{"compound": "La₃ZnGa₂", "space_group": "P4/mmm", "method": "DFT (LDA)", "density of states within about 0.2 eV of the Fermi level [states/eV per atom]": 0.855}
{"compound": "HfMoGe", "space_group": "Pnma", "system": "(010) in-plane biaxial strain of -1%", "method": "SevenNet-0 (machine-learned potential)", "energy relative to the unstrained cell [meV/atom]": 0.933, "mean in-plane stress, positive in tension [GPa]": -0.753}
{"compound": "Sc5InN6", "space_group": "P2/m", "method": "hybrid DFT (HSE06)", "energy of formation [eV per atom]": -1.68}
{"compound": "Sn4S6TeSe", "space_group": "Pm", "method": "HSE06+D3(BJ)", "remark": "doubtful", "calculated band gap [eV]": 0.34}
{"compound": "La₃SnO", "space_group": "Imm2", "method": "BLYP", "energy of formation [eV per atom]": -1.49}
{"compound": "CoZrF6", "space_group": "R-3", "method": "HISS", "net moment [μB per atom]": 0.38}
{"compound": "Al₃NPAs", "space_group": "P3m1", "method": "DFT (PBEsol)", "lowest optical phonon at the zone centre (negative if imaginary) [cm⁻¹]": 74.57}
{"compound": "MgLa₃O", "space_group": "Pm3̄m", "method": "DFT (r2SCAN)", "lowest optical phonon at the zone centre (negative if imaginary) [cm⁻¹]": 76.17}
{"compound": "CaGaAlS₄", "space_group": "P4/nbm", "method": "DFT (PBEsol)", "mean electron mass [electron masses]": 0.36}
{"compound": "TaPtGe", "space_group": "P2₁/m", "system": "same cell size and shape as VPtGe", "method": "hybrid DFT (HSE06)", "lowest optical phonon at the zone centre (negative if imaginary) [cm⁻¹]": 92.07}
{"compound": "CaHOF", "space_group": "R3m", "system": "(0001) in-plane biaxial strain of +1.6%", "method": "hybrid DFT (HSE06)", "calculated band gap [eV]": 6.54}
{"compound": "Au₂Cu₃", "space_group": "R3̄m", "method": "DFT (PBEsol)", "lowest optical phonon at the zone centre (negative if imaginary) [cm⁻¹]": 66.06, "resistivity from phonons at 300 K (in the basal plane) [μΩ cm]": 6.146, "resistivity from phonons at 300 K (along c) [μΩ cm]": 6.273, "electron-phonon coupling constant λ": 0.230, "electrons' mean free path at 300 K [nm]": 17.34}